DFT results

Compound	System	Functional	Density of states within about 0.4 eV of the Fermi level [states/eV per atom]
beta-Mn-type Mo3Al2C	substitutional P on the C site (P_C), 1 of 4 replaced	MS0	0.636